Computed values

Within r2SCAN, Na4Ru(NO2)6·H2O in C2/c, no. 15 is found to have an average QTAIM atomic volume of Na of 8.7 Å3, an average QTAIM atomic volume of Ru of 12.7 Å3, an average QTAIM atomic volume of N of 7.4 Å3, an average QTAIM atomic volume of H of 1.8 Å3 and an average QTAIM atomic volume of O of 16.0 Å3.
Mn2TiZr in P4/mmm, no. 123 was studied in r2SCAN, where its zirconium 4d occupation number per atom equals 3.3, its DOS-weighted average of E − EF over occupied Zr 4d states equals -1.89 eV, its titanium 3d occupation number per atom equals 3.0, its DOS-weighted average of E − EF over occupied Ti 3d states equals -1.55 eV, its manganese 3d occupation number per atom equals 5.7 and its DOS-weighted average of E − EF over occupied Mn 3d states equals -2.44 eV.
NiPtGa in P63/mmc was studied in r2SCAN, where its ΔHf equals -0.47 eV per atom.
Br9Mg2PuRb3 in P-3m1, no. 164 was studied in r2SCAN+rVV10, where its Pu magnetic moment equals 5.48 Bohr magnetons.
Within HSE06, K2Sc2Te6Zr in C2/m, no. 12 is found to have a calculated Eg^dir of 1.52 eV, a calculated band gap with SOC of 0.66 eV and a calculated direct gap Eg,dir with spin-orbit coupling included of 1.17 eV.
Within r2SCAN+rVV10, Cl4GdH2La in P-6m2, no. 187 is found to have an energy separation to the next valence band of the same spin of 0.16 eV.
Within r2SCAN, In6Mg5 in P-1, no. 2 is found to have a stiffness matrix element C11 of 63.5 GPa, a stiffness matrix element C12 of 31.3 GPa, a stiffness matrix element C13 of 36.6 GPa, a stiffness matrix element C22 of 73.2 GPa, a stiffness matrix element C23 of 31.3 GPa and a stiffness matrix element C33 of 65.8 GPa.
Zn2CrTa2O8 in P-1 was studied in r2SCAN+U, where its B/G equals 2.57, its speed of longitudinal sound waves equals 5.07 km s⁻¹, its speed of sound (transverse waves) equals 2.57 km s⁻¹, its average sound velocity equals 2.88 km s⁻¹, its ΘD equals 380 K and its amorphous limit of the lattice thermal conductivity equals 1.1 W/mK.